Calculated properties

| compound | space group | case | functional | remark | lowest principal value of the saddle's elastic dipole less the ground state's orientation average (positive if it expands the crystal) [eV] | middle principal value of the saddle's elastic dipole less the ground state's orientation average (positive if it expands the crystal) [eV] | highest principal value of the saddle's elastic dipole less the ground state's orientation average (positive if it expands the crystal) [eV] |
|---|---|---|---|---|---|---|---|
| cubic scandium sesquioxide | Ia-3, cubic | C diffusing interstitially, path: the lowest for long-range travel, charge +4 | HSE | a rival form or path lies close; not checked against measurements | -9.0 | 2.7 | 3.4 |
| alpha-aluminum(III) oxide | R-3c, rhombohedral | Ag diffusing interstitially, path: the lowest for long-range travel within one plane, charge +1 | GGA-PBEsol | a rival form or path lies close; not checked against measurements | -6.3 | -2.9 | 8.8 |
| rutile GeO2 | P42/mnm | As migration by the interstitial mechanism, path: the lowest for long-range travel along one line, charge +3 | r²SCAN | a rival form or path lies close; not checked against measurements | -19.2 | 0.5 | 16.1 |
| alpha-cobalt metal | - | B diffusing interstitially, path: the lowest for long-range travel within one plane | GGA-PBEsol | the same calculation in RPBE missed its lab check | -4.7 | -0.3 | 10.6 |
| polar orthorhombic hafnium(IV) oxide | Pca21, orthorhombic | Si diffusing interstitially, path: the lowest for long-range travel along one line, charge 0 | HSE | a rival form or path lies close; not checked against measurements | 6.3 | 13.8 | 22.8 |
| alpha-quartz silicon(IV) oxide | - | Ga diffusing interstitially, path: the lowest for long-range travel along one line, charge +1 | HSE | not checked against measurements | -3.2 | 0.4 | 2.8 |
| rock-salt tantalum(IV) carbide | - | vacancy-assisted diffusion of substitutional O on C sites, path: the lowest for long-range travel | GGA-PBEsol | not checked against measurements | 2.5 | 11.7 | 21.5 |
| bixbyite In2O3 | Ia-3 | Ar migration by the interstitial mechanism, path: the lowest for long-range travel, charge 0 | GGA-PBEsol | not checked against measurements | -8.9 | 5.5 | 7.5 |
| alpha-gallium mononitride | - | Ar diffusing interstitially, path: the lowest for long-range travel within one plane, charge 0 | r²SCAN | not checked against measurements | -12.5 | 7.9 | 9.6 |
| zinc-blende gallium monophosphide | - | C diffusing interstitially, path: the lowest for long-range travel, charge 0 | HSE | not checked against measurements | -7.5 | 0.2 | 6.9 |
| zincite (zinc monoxide) | - | Cu diffusing interstitially, path: the lowest for long-range travel within one plane, charge +1 | HSE | a rival form or path lies close; not checked against measurements | -4.4 | -2.4 | -1.2 |
| NiSi2 | Fm-3m | P migration by the vacancy mechanism, path: the lowest for long-range travel, on Si's site, paired with a vacancy of Si | r²SCAN | not checked against measurements | 1.6 | 2.5 | 5.0 |
| cubic diamond (carbon) | - | Li diffusing interstitially, path: the lowest for long-range travel, charge +1 | HSE | the same calculation in r2SCAN missed its lab check | -9.0 | 9.9 | 9.9 |
| MgO | Fm-3m | Ag migration by the interstitial mechanism, path: the lowest for long-range travel, charge +1 | GGA-PBEsol | a rival form or path lies close; not checked against measurements | -16.8 | 5.6 | 11.4 |
| monoclinic gallium sesquioxide | - | P diffusing interstitially, path: the lowest for long-range travel along one line, charge +3 | GGA-PBEsol | not checked against measurements | -15.6 | -10.6 | -1.2 |
| germanium-I | - | H diffusing interstitially, path: the lowest for long-range travel, charge +1 | r²SCAN | this method missed its lab check | -3.0 | -2.5 | -1.3 |
| face-centered cubic platinum | - | vacancy-assisted diffusion of substitutional W on Pt sites, path: the lowest for long-range travel | RPBE | the same calculation in PBEsol missed its lab check | 0.5 | 4.9 | 12.6 |
| hcp Ru | P63/mmc | Zr migration by the vacancy mechanism, path: the lowest for long-range travel, on Ru's site, paired with a vacancy of Ru | r²SCAN | a rival form or path lies close; the same calculation in PBEsol missed its lab check | 0.6 | 7.0 | 11.6 |
| beta-trisilicon tetranitride | P63/m, hexagonal | Au diffusing interstitially, path: the lowest for long-range travel along one line, charge -1 | GGA-PBEsol | not checked against measurements | -1.5 | 0.0 | 0.0 |
| 4H-carborundum | P63mc, hexagonal | As diffusing interstitially, path: the lowest for long-range travel within one plane, charge +3 | GGA-PBEsol | not checked against measurements | -20.4 | -15.1 | -6.5 |
| zinc-blende indium monophosphide | F-43m, cubic | B diffusing interstitially, path: the lowest for long-range travel, charge +1 | r²SCAN | a rival form or path lies close; this method missed its lab check | -6.7 | -4.0 | -2.0 |
| hexagonal lanthanum sesquioxide | - | vacancy-assisted diffusion of substitutional C on O sites, path: the lowest for long-range travel within one plane, charge 0 | r²SCAN | a rival form or path lies close; not checked against measurements | -9.4 | -1.1 | 2.2 |
| hcp titanium | - | Ti vacancy diffusion, path: a nearest-neighbour hop in the basal plane | GGA-PBEsol | this method missed its lab check | -6.7 | -1.3 | 4.0 |
| monoclinic zirconium(IV) oxide | P21/c, monoclinic | H diffusing interstitially, path: the lowest for long-range travel within one plane, charge -1 | r²SCAN | not checked against measurements | -3.1 | 0.3 | 6.3 |
| body-centered cubic wolfram | - | vacancy-assisted diffusion of substitutional Ru on W sites, path: the lowest for long-range travel | r²SCAN | the same calculation in PBEsol missed its lab check | -4.5 | 3.6 | 3.8 |
| gold | Fm-3m, cubic | vacancy-assisted diffusion of substitutional Ge on Au sites, path: the lowest for long-range travel | RPBE | a rival form or path lies close; the same calculation in PBEsol missed its lab check | 0.8 | 0.9 | 4.2 |
| c-boron nitride | - | Ti diffusing interstitially, path: the lowest for long-range travel, charge +2 | HSE | a rival form or path lies close; not checked against measurements | -15.5 | 2.7 | 12.9 |
| MnP-type nickel monosilicide | Pnma, orthorhombic | vacancy-assisted diffusion of substitutional As on Si sites, path: the lowest for long-range travel along one line | RPBE | not checked against measurements | 2.0 | 4.9 | 8.4 |
| fcc metallic silver | - | vacancy-assisted diffusion of substitutional Si on Ag sites, path: the lowest for long-range travel | r²SCAN | a rival form or path lies close; the same calculation in PBEsol missed its lab check | 0.1 | 1.9 | 3.7 |
| elemental tantalum | Im-3m, cubic | vacancy-assisted diffusion of substitutional W on Ta sites, path: the lowest for long-range travel | GGA-PBEsol | this method missed its lab check | -0.7 | 1.7 | 1.7 |
| molybdenum | Im-3m, cubic | vacancy-assisted diffusion of substitutional Ru on Mo sites, path: the lowest for long-range travel | RPBE | a rival form or path lies close; the same calculation in PBEsol missed its lab check | -3.5 | 1.6 | 2.0 |
| diamond cubic Si | Fd-3m | V migration by the interstitial mechanism, path: the lowest for long-range travel, charge +2 | r²SCAN | this method missed its lab check | 1.8 | 6.1 | 6.5 |